Calculated properties

Q: What does AM05 give for RhMoNbTa in F-43m, cubic?
A: The density of states within about 0.4 eV of the Fermi energy is 0.907 states/eV per atom.

Q: What does LDA give for substitutional Sn on the W site in tungsten diarsenide (WAs2) in C2/m, monoclinic (25% Sn doping)?
A: The density of states within about 0.4 eV of the Fermi energy is 0.420 states/eV per atom.

Q: What does r2SCAN+rVV10+SOC give for substitutional W on the Hf site (14-fold site) in NiHf4Ge4 in C2/m, monoclinic (site fraction 1/12)?
A: The density of states within about 0.4 eV of the Fermi energy is 0.399 states/eV per atom.

Q: What does TASK give for substitutional Cu on the Au site in AuPd2Se3 in P-3m1, trigonal (site fraction 1/6)?
A: The density of states within about 0.4 eV of the Fermi energy is 0.320 states/eV per atom.

Task: estimate the GGA-PBEsol result for a neutral La-on-Ru antisite in La2Ru2Zn in C2/m (30-atom cell).
Answer: density of states within about 0.4 eV of the Fermi energy 0.738 states/eV per atom

Q: What does GGA-PBEsol give for a neutral Au vacancy in AuSn2Sb in R3m (28-atom cell)?
A: The density of states within about 0.4 eV of the Fermi energy is 0.506 states/eV per atom.

Q: What does r²SCAN give for Ga2Fe3Mn3 in Pmmm, orthorhombic?
A: The density of states within about 0.4 eV of the Fermi energy is 0.611 states/eV per atom, the spin polarisation of the electronic states near the Fermi level is -55.67 % and the largest local spin magnetic moment μ_spin is 3.504 μ_B.

Q: What does GGA-PBEsol give for substitutional Al on the Pt site in Pd2PtBa4 in I-42d, tetragonal (site fraction 1/4)?
A: The density of states within about 0.4 eV of the Fermi energy is 0.540 states/eV per atom.

Q: What does r²SCAN give for substitutional Pt on the Pd site (site 1 of 3) in Ga3Pd4Ca2Si in P-4m2, tetragonal (25% Pt doping)?
A: The density of states within about 0.4 eV of the Fermi energy is 0.466 states/eV per atom.

Q: What does HSE give for substitutional Si on the O site (next to 1 Al and 2 W) in AlWO4 in Cmmm, orthorhombic (6.25% Si doping) (remark: doubtful: the average over energy may be far from the value at the Fermi level itself, and can even change the other way)?
A: The density of states within about 0.4 eV of the Fermi energy is 0.003 states/eV per atom.

Task: estimate the LDA result for substitutional Al on the Zn site (site 2 of 2) in GaZn3Hf2 in Fmmm, orthorhombic (site fraction 1/18).
Answer: density of states within about 0.4 eV of the Fermi energy 0.424 states/eV per atom

Task: estimate the HSE result for neutral antisite Co on the Al sublattice in AlGa2Co3 in P4/mmm, tetragonal (24-site supercell).
Answer: density of states within about 0.4 eV of the Fermi energy 0.330 states/eV per atom, spin polarisation of the electronic states near the Fermi level -10.48 %, total spin moment per cell 12.3 μ_B and largest local spin magnetic moment μ_spin 2.317 μ_B